DFT results

At the r²SCAN level, a (111) slab of platinum silicide (Pt$_{3}$Si$_{4}$) in C2/m, no. 12 (remark: perhaps lowered by a distortion) shows a γ$_{surf}$ of 1.11 J/m².
At the r²SCAN level, the (10-10) surface of Li4MgAu in P3m1 shows a γ$_{surf}$ of 0.57 J/m².
At the r²SCAN level, a (11-1) slab of ordered AgGaTe$_{1.5}$S$_{0.5}$ in C2, no. 5 shows a γ$_{surf}$ of 0.30 J/m².
According to r²SCAN, a (11-20) slab of HfNiGa intermetallic in P-62m, no. 189 (no spin) has a γ$_{surf}$ of 2.22 J/m².
At the r²SCAN level, a (112) slab of ZrTaOs intermetallic in Imma, no. 74 shows a γ$_{surf}$ of 2.76 J/m².
At the r²SCAN level, a (112) slab of niobium boride (Nb$_{3}$B$_{4}$) in Immm, no. 71 shows a γ$_{surf}$ of 2.78 J/m².
According to r²SCAN+rVV10, a (010) slab of strontium lanthanum telluride (SrLa$_{3}$Te$_{4}$) in Cmmm, no. 65 has a γ$_{surf}$ of 0.57 J/m².
At the r²SCAN level, a (0001) slab of As$_{2}$TeSe$_{2}$ in R3m, no. 160 shows a γ$_{surf}$ of 0.07 J/m².
According to r²SCAN+U, the (001) surface of Zn9Mn3(PO4)8 in P-1 has a γ$_{surf}$ of 0.58 J/m².
According to r²SCAN, a (001) slab of Fe$_{2}$Ir intermetallic in Cmcm, no. 63 has a γ$_{surf}$ of 2.47 J/m².
At the r²SCAN level, the (011) surface of beta-Cu2V2O7 in C2/c shows a γ$_{surf}$ of 0.55 J/m².
According to r²SCAN, a (001) slab of Ti$_{4}$Os$_{5}$Al intermetallic in P4/mmm, no. 123 has a γ$_{surf}$ of 2.96 J/m².
According to r²SCAN+rVV10, a (001) slab of ZrSiSe in P4/nmm, no. 129 has a γ$_{surf}$ of 0.38 J/m².
At the r²SCAN level, a (100) slab of Zr$_{4}$TiSiSb$_{2}$ in I4/mcm, no. 140 shows a γ$_{surf}$ of 1.49 J/m².
According to r²SCAN, the (015) surface of Fe4Ni5Zn in Pmmm has a γ$_{surf}$ of 2.15 J/m².
At the r²SCAN level, a (011) slab of sodium copper zirconium sulfide (NaCuZrS$_{3}$) in Cmcm, no. 63 shows a γ$_{surf}$ of 0.45 J/m².
According to r²SCAN+rVV10, the (33-1) surface of Cd2ZnTe3 in Cc has a γ$_{surf}$ of 0.39 J/m².
According to r²SCAN, a (013) slab of lanthanum magnesium silicide (La$_{3}$Mg$_{4}$Si$_{4}$) in Immm, no. 71 has a γ$_{surf}$ of 1.03 J/m².
According to r²SCAN+rVV10, the (010) surface of HgZn2Se3 in Cc has a γ$_{surf}$ of 0.43 J/m².
According to r²SCAN, a (0001) slab of Mg$_{3}$GeN$_{3}$ in R-3, no. 148 has a γ$_{surf}$ of 1.19 J/m².
At the r²SCAN level, the (001) surface of YTiO3F in C2/m shows a γ$_{surf}$ of 0.70 J/m².
According to r²SCAN, a (21-30) slab of AlB2-type ThSi$_{2}$ has a γ$_{surf}$ of 0.98 J/m².
According to r²SCAN, a (041) slab of MoBe intermetallic in Cmcm, no. 63 has a γ$_{surf}$ of 3.38 J/m².
According to r²SCAN, a (001) slab of thorium iridium silicide (ThIr$_{2}$Si$_{2}$) in P4/nmm, no. 129 has a γ$_{surf}$ of 1.88 J/m².